DFT results

Compound & Symmetry & System & Theory & Result \\
\hline
MgAl2B6 & P6/mmm & (10-10) surface, 4.5 Å film & HSE06 & density of states within about 0.2 eV of the Fermi energy 0.250 states/eV per atom \\
PdSn (10-10) surface & P63/mmc & 3.5 Å thick & HISS & density of states within about 0.2 eV of the Fermi energy 0.499 states/eV per atom \\
FeIr5In4 & P4/mmm & - & r²SCAN & density of states within about 0.2 eV of the Fermi energy 0.365 states/eV per atom; spin polarization around the Fermi energy -23.41 %; G_VRH 68.81 GPa; Hill-averaged Young's modulus 185.7 GPa; elastic tensor component C11 306.4 GPa; elastic tensor component C12 119.1 GPa \\
RuCu2Al3 (101) surface & P4/mmm & 14.2 Å thick & LDA & density of states within about 0.2 eV of the Fermi energy 0.336 states/eV per atom \\
TiV4Cr (010) surface & C2/m & 4.1 Å thick & r²SCAN & density of states within about 0.2 eV of the Fermi energy 1.498 states/eV per atom \\
Ti2VGe2 (100) surface & P4/mbm & 6.5 Å thick & PBEsol & density of states within about 0.2 eV of the Fermi energy 0.929 states/eV per atom; spin polarization around the Fermi energy -11.21 %; maximum atom-resolved spin moment 1.232 μ_B \\
Ir2CoAl4 (0001) surface & R-3m & 13.3 Å thick & r²SCAN & density of states within about 0.2 eV of the Fermi energy 0.506 states/eV per atom \\
TiPdZn2 & F-43m & - & rMS-RPBEl & density of states within about 0.2 eV of the Fermi energy 0.487 states/eV per atom; Fermi-surface average of vF 3.356 10⁵ m/s \\